Simulation summary

GGA-PBE predicts that a Fe substitutional on Si (site 2 of 2) in SnSi5C6 (space group P31m, #157) (1-in-15 replacement) (remark: doubtful: the moment doesn't fit the electron count, so bands are partly filled on this k-mesh) has a net spin moment of the cell of 2.221 μB and a largest spin moment on one atom of 1.930 μB.
r²SCAN gives N substituting for O (site 2 of 6) in Ga4SnSiO10 (space group Amm2) (3.33% N) a net spin moment of the cell of 1 μB and a largest spin moment on one atom of 0.612 μB.
rev-vdW-DF2 gives a P substitutional on Te (site 1 of 5) in Mo4S3Te5 (space group P3m1, #156) (1-in-15 replacement) (remark: doubtful) a net spin moment of the cell of 0.307 μB and a largest spin moment on one atom of 0.061 μB.
r2SCAN+rVV10 predicts that Mn substituting for Ti in ThTi2O6 (space group C2/c) (1 in 8) has a net spin moment of the cell of 3 μB and a largest spin moment on one atom of 2.469 μB.
GGA-PBE gives a neutral In vacancy defect in InGaO3 (space group P6_3/mmc, #194) (supercell size: 30 atoms) a net spin moment of the cell of 3 μB and a largest spin moment on one atom of 0.298 μB.
DFT-LDA gives a Si substitutional on Ga (next to 3 As and 1 P) in GaAlPAs (space group P3m1, #156) (1-in-8 replacement) (remark: doubtful) a net spin moment of the cell of 0.000 μB and a largest spin moment on one atom of 0.000 μB.
RPBE predicts that a neutral Cd vacancy defect in defect chalcopyrite CdGa2Te4 (supercell size: 35 atoms) (remark: doubtful) has a net spin moment of the cell of 0.000 μB.
GGA-PBEsol predicts that a neutral Mg vacancy defect (next to 3 Se and 1 Te) in Mg6S2Se3Te (space group P3m1, #156) (supercell size: 48 atoms) (remark: doubtful) has a net spin moment of the cell of 0.222 μB and a largest spin moment on one atom of 0.074 μB.